First-principles data

- clean Ru(0001), C atom (in C9H9O3Ru; bonded to 3 C and Ru) of the adsorbed product of the step Ru(dmbd)(CO)3 → C9H9O3Ru* + H* (Ru(dmbd)(CO)3 dissociates at a C-H bond of one of the diene's methyls; dmbd = 2,3-dimethylbutadiene), coverage 0.99 per nm²: r2SCAN ΔSCF on r2SCAN+rVV10 geometries (remark: its lab check passed, but had no case like this; the product may have lower forms) EB(C 1s) (EF = 0, calibrated to one experimental line) 285.39 eV
- dried non-crystalline SiO2 with strained, surface-exposed Si and free OH at an areal density of 1.4 nm⁻², C atom (in C5H9O2; bonded to 3 H and C; one of 3 alike) of reacted tBuCOOH (split into C5H9O2 (on Si) and H (on O)), coverage 0.69 per nm²: PBEsol ΔSCF on r2SCAN+rVV10 geometries (remark: its lab check passed, but had no case like this; one small patch, and a learned potential made the glass; the surface is metastable, as it has a lower form; other products may be lower) BE(C 1s) relative to E_vac of the surface prior to adsorption (single-line experimental calibration) 290.70 eV